We ran DFT-r2SCAN on a (112̄0)-oriented surface of rhombohedral TbNi₁₂B₆ (R3̄m, No. 166) (NM calculation) and found that its surface energy is 2.4 J/m².

We ran DFT-PBEsol on InP (thickness 1.15 um, dopant conc. 1E+15 cm-3) and found that its energy above the binaries is 0.0 meV per atom.

We ran DFT-r2SCAN on TiN: the TiN(001) surface with 1 C, 1 O and 2 H added, and 1 Ti removed, structure abe840 and found that its energy from the start is -1.31 eV.

When CaSiN2 (Pna21) is calculated with DFT-r2SCAN, the density is 3.22 g/cm³ and the cohesive energy is 5.51 eV/atom.